Computed values

Ba4AgTe3 in Pmmm was studied in r2SCAN+rVV10, where its interband ε_2 at 3 eV equals 6.7 and its interband ε_2 at 5 eV equals 5.9. Within r2SCAN+rVV10, Cs2AgInAt6 in Fm-3m is found to have an interband ε_2 at 0.5 eV of 1.4, an interband ε_2 at 0.75 eV of 3.2, an interband ε_2 at 1 eV of 3.2, an interband ε_2 at 1.25 eV of 3.3, an interband ε_2 at 1.5 eV of 4.1 and an interband ε_2 at 2 eV of 2.3. Mg2In8Al in P4/mmm was studied in DFT (r2SCAN), where its interband ε_2 at 0.5 eV equals 158, its interband ε_2 at 0.75 eV equals 116, its interband ε_2 at 1 eV equals 69, its interband ε_2 at 1.25 eV equals 54, its interband ε_2 at 1.5 eV equals 38 and its interband ε_2 at 2 eV equals 18. YRhAl in P-62m was studied in DFT (r2SCAN), where its interband ε_2 at 3 eV equals 14 and its interband ε_2 at 5 eV equals 7.6. Hf3VFe4 in P4/mmm was studied in DFT (r2SCAN), where its interband ε_2 at 0.5 eV equals 48, its interband ε_2 at 0.75 eV equals 35, its interband ε_2 at 1 eV equals 25, its interband ε_2 at 1.25 eV equals 27, its interband ε_2 at 1.5 eV equals 22 and its interband ε_2 at 2 eV equals 21. Within r2SCAN+rVV10, Cu2As2Se5 in C2/m is found to have an interband ε_2 at 3 eV of 7.4 and an interband ε_2 at 5 eV of 7.5. YSn4 in Imma was studied in DFT (r2SCAN), where its interband ε_2 at 3 eV equals 13 and its interband ε_2 at 5 eV equals 5.2. Hf5NbN6 in C2/m was studied in DFT (r2SCAN), where its interband ε_2 at 3 eV equals 2.7 and its interband ε_2 at 5 eV equals 2.9. Sc3Pt2Si4 in C2/m was studied in DFT (r2SCAN), where its interband ε_2 at 3 eV equals 13 and its interband ε_2 at 5 eV equals 10. Nb6AuIn in Pm-3 was studied in DFT (r2SCAN), where its interband ε_2 at 3 eV equals 19 and its interband ε_2 at 5 eV equals 8.2. Within DFT (r2SCAN), LaPtAu in Pmma is found to have an interband ε_2 at 0.5 eV of 44, an interband ε_2 at 0.75 eV of 37, an interband ε_2 at 1 eV of 33, an interband ε_2 at 1.25 eV of 27, an interband ε_2 at 1.5 eV of 21 and an interband ε_2 at 2 eV of 13. La2RuIr3 in P63/mmc was studied in DFT (r2SCAN), where its interband ε_2 at 0.5 eV equals 34, its interband ε_2 at 0.75 eV equals 60, its interband ε_2 at 1 eV equals 67, its interband ε_2 at 1.25 eV equals 51, its interband ε_2 at 1.5 eV equals 40 and its interband ε_2 at 2 eV equals 31. YPd4Ge2 in P42/mnm was studied in DFT (r2SCAN), where its interband ε_2 at 3 eV equals 8.3 and its interband ε_2 at 5 eV equals 6.1. Within DFT (r2SCAN), Sr2Pd3Zn4Al in P-4m2 is found to have an interband ε_2 at 3 eV of 6.5 and an interband ε_2 at 5 eV of 3.7. HfZrNi2Cu2In2 in P-4m2 was studied in DFT (r2SCAN), where its interband ε_2 at 3 eV equals 14 and its interband ε_2 at 5 eV equals 12. Within DFT (r2SCAN), Y5In2O2 in Imma is found to have an interband ε_2 at 0.5 eV of 23, an interband ε_2 at 0.75 eV of 23, an interband ε_2 at 1 eV of 19, an interband ε_2 at 1.25 eV of 19, an interband ε_2 at 1.5 eV of 21 and an interband ε_2 at 2 eV of 15. Within DFT (r2SCAN), Rh3AgZn4 in P4/mmm is found to have an interband ε_2 at 0.5 eV of 53, an interband ε_2 at 0.75 eV of 28, an interband ε_2 at 1 eV of 22, an interband ε_2 at 1.25 eV of 23, an interband ε_2 at 1.5 eV of 18 and an interband ε_2 at 2 eV of 17. NbMoSi in P-62m was studied in DFT (r2SCAN), where its interband ε_2 at 0.5 eV equals 35, its interband ε_2 at 0.75 eV equals 34, its interband ε_2 at 1 eV equals 30, its interband ε_2 at 1.25 eV equals 26, its interband ε_2 at 1.5 eV equals 30 and its interband ε_2 at 2 eV equals 34. Within DFT (r2SCAN), V2Mo6Cr in P-3m1 is found to have an interband ε_2 at 0.5 eV of 62, an interband ε_2 at 0.75 eV of 43, an interband ε_2 at 1 eV of 51, an interband ε_2 at 1.25 eV of 46, an interband ε_2 at 1.5 eV of 37 and an interband ε_2 at 2 eV of 30. Within r2SCAN+rVV10, La2ZnSnBi3 in P-4m2 is found to have an interband ε_2 at 0.5 eV of 64, an interband ε_2 at 0.75 eV of 33, an interband ε_2 at 1 eV of 22, an interband ε_2 at 1.25 eV of 13, an interband ε_2 at 1.5 eV of 11 and an interband ε_2 at 2 eV of 14. Within DFT (r2SCAN), ordered Hf0.5Ti0.5Ta7 in Cmmm is found to have an interband ε_2 at 3 eV of 13 and an interband ε_2 at 5 eV of 15. Within DFT (r2SCAN), Dy3Cu4Sn4 in Immm is found to have an interband ε_2 at 0.5 eV of 32, an interband ε_2 at 0.75 eV of 23, an interband ε_2 at 1 eV of 18, an interband ε_2 at 1.25 eV of 17, an interband ε_2 at 1.5 eV of 24 and an interband ε_2 at 2 eV of 16. SmCoSi in P4/nmm was studied in DFT (r2SCAN), where its interband ε_2 at 3 eV equals 11 and its interband ε_2 at 5 eV equals 9.3. Within DFT (r2SCAN), CaAgAuAl2 in Imm2 is found to have an interband ε_2 at 3 eV of 7.9 and an interband ε_2 at 5 eV of 4.8.